According to r²SCAN-L, orthorhombic Sc3InGa2N6 (Amm2) has a calculated minimum direct band gap of 1.139 eV.
At the MS1 level, rhombohedral KNaSr2Cl6 (R3) shows a calculated minimum direct band gap of 6.225 eV.
At the vdW-DF-C09 level, Sr2HfPtO6 (Fm-3m) shows a calculated minimum direct band gap of 1.907 eV.
At the HSE06 level, Ag2Cr2O7 (C2/m) shows a calculated minimum direct band gap of 1.973 eV.
At the optB88-vdW level, triclinic Cu2HgSiS2TeSe (P1) ((001) plane strained biaxially by -4.5%, remaining dimensions unchanged) shows a calculated minimum direct band gap of 0.829 eV.
According to Hartree-Fock, tetragonal CsNaPo (P4/nmm) has a calculated minimum direct band gap of 7.180 eV.
At the r2SCAN level, monoclinic Ca2CdO2I2 (C2/m) shows a calculated minimum direct band gap of 3.562 eV.
At the HSE12s level, LuCuO2 (R-3m) (-2.4% uniaxial strain along [1-100]) shows a calculated minimum direct band gap of 4.336 eV.
At the LAK level, trigonal ScInAlN3 (P3m1) (under uniaxial strain of -2.4% in the [0001] direction) shows a calculated minimum direct band gap of 1.672 eV.
At the WC level, HfSn2SiO8 (Immm) shows a calculated minimum direct band gap of 2.103 eV.
According to GW (G₀W₀@r²SCAN), a sheet of GeBiSbS4 has a calculated minimum direct band gap of 1.117 eV.
At the r2SCAN level, monoclinic CuCdAlSe3 (Cm) shows a calculated minimum direct band gap of 0.628 eV.